First-principles data

1. Tl2ZrS3 in P21/m: r2SCAN+rVV10 density 6.52 g/cc, energy relative to the most stable decomposition products -19 meV/atom, cohesive energy (E_coh) 4.48 eV atom⁻¹
2. LaTh2Ni in Pnma, no. 62: r2SCAN+rVV10 shear elastic modulus 20 GPa, tensile modulus 53 GPa
3. Sr18Zn34Al3P35 in P3m1: LAK density 4.29 g/cc, energy relative to the most stable decomposition products 34 meV/atom
4. Tl4CaTe3 in I4/mcm, no. 140: HSE calculated min. direct gap 0.97 eV, calculated E_gap with SO coupling 0.22 eV
5. Cs2Ge2SiO7 in Pmn21, no. 31: r2SCAN+rVV10 formation energy per atom -2.22 eV atom⁻¹
6. Ce3BiGe4O16 in C2, no. 5: r²SCAN volume per atom 12.1 Å³ per atom
7. KAuIn2S4(01-13) in P-3m1, no. 164: r2SCAN+rVV10 specific surface energy 0.48 J/m2
8. Hf5Ti2N8 in Cmcm: r²SCAN density 10.85 g/cc, energy relative to the most stable decomposition products 7 meV/atom, cohesive energy (E_coh) 7.20 eV atom⁻¹, total density of states (TDOS) at EF 0.23 per eV per atom
9. TiMoAl2Si2 in F222: r²SCAN volume per atom 14.6 Å³ per atom
10. Li4OCl2 in I4/mmm, no. 139: HSE calculated min. direct gap 7.11 eV
11. Cu6TaO8Cl in Fm-3m: r2SCAN+U+rVV10 shear elastic modulus 54 GPa, tensile modulus 147 GPa
12. NiTiF8 in C2/c: r2SCAN+rVV10 formation energy per atom -2.62 eV atom⁻¹
13. Be2BPN4 in I-42m, no. 121: r²SCAN electronic contribution to the dielectric constant from r2SCAN 4.40
14. Cr2GeSb4O13(001) in P-1, no. 2, differently terminated: r2SCAN+U specific surface energy 0.48 J/m2
15. Cs2Cd3TeS3 in Pna21, no. 33: r2SCAN+rVV10 magnetic moment per atom 0.00 Bohr magnetons per atom
16. Pd2OsTe6 in P-31m, no. 162: r2SCAN+rVV10 magnetic moment per atom 0.00 Bohr magnetons per atom
17. CsIn2AsSe2 in P-4m2, no. 115: G0W0 from r2SCAN (with r2SCAN's spin-orbit coupling added) calculated Eg^dir (G0W0+SOC) 1.69 eV, calculated Eg,dir − Eg (G0W0+SOC) 0.00 eV
18. TlIn2Ga2O6(AsO4) in R-3, no. 148: r2SCAN+rVV10 energy relative to the most stable decomposition products 96 meV/atom, cohesive energy (E_coh) 4.46 eV atom⁻¹
19. K3ScBr6 in C2/c, no. 15: r2SCAN+rVV10 shear elastic modulus 7 GPa, tensile modulus 18 GPa
20. Fe5Ni6Ga in P-3m1, no. 164, double counting: fixed, kelvin: 600: r2SCAN+DMFT at 600 K with a fixed double counting minimum of the magnetic-ion character at the VBM and at the CBM (DMFT, 0 if gapless or if the gap is set by a wide band) 0.00 %
21. InBrF2 in P3221, no. 154: r2SCAN+rVV10 volume per atom 18.3 Å³ per atom
22. Mg3Si2Te6(2-1-12) in P-31c, no. 163: r²SCAN specific surface energy 0.41 J/m2
23. YCuAs2 in P4/nmm, (103) surface: r2SCAN+rVV10 specific surface energy 1.21 J/m2
24. RaPtSi in P213, no. 198: r²SCAN volume per atom 25.9 Å³ per atom
25. Lu12Zr10GeSiO42 in Cm: r²SCAN bulk modulus 113 GPa
26. CaYGaGeO6 in Pm, no. 6: r²SCAN electronic contribution to the dielectric constant from r2SCAN 4.08
27. B3S4I in P3121, no. 152: HSE calculated min. direct gap 3.73 eV, calculated E_gap with SO coupling 3.61 eV
28. Hf2Te in I4/mmm: r²SCAN volume per atom 21.9 Å³ per atom
29. LiCaPtIn in Cmc21, no. 36: r²SCAN volume per atom 21.8 Å³ per atom
30. K3Y2(AsO4)3 in Ia-3d: HSE calculated bandgap 5.51 eV
31. Ca2MgO3 in P-3m1, no. 164: r²SCAN shear elastic modulus 83 GPa, tensile modulus 205 GPa
32. Ag3VS4 in P-43m, no. 215: r²SCAN volume per atom 26.8 Å³ per atom